First-principles data

[r2SCAN+rVV10] CaMgTe2 (P3m1): bulk modulus = 35 GPa
[r2SCAN] YCuS2 (P21/c): bulk modulus = 87 GPa
[r2SCAN+U] PbFe4V2O12 (R3m, no. 160): bulk modulus = 135 GPa
[r2SCAN] RbBaLuIrO6 (F-43m): bulk modulus = 148 GPa
[r2SCAN+U] Li2FeF4 (C2/m, no. 12): bulk modulus = 45 GPa
[r2SCAN+U+rVV10] FeOBr (Pmmn, no. 59): bulk modulus = 44 GPa
[r2SCAN] Be3WMo2N6 (P63cm, no. 185): bulk modulus = 295 GPa
[r2SCAN] MgSiO3 (Fddd, no. 70): bulk modulus = 175 GPa [lab value: MgSiO3 (perovskite): bulk modulus = 261 GPa (298 K, isothermal, converted from adiabatic, Brillouin spectroscopy)]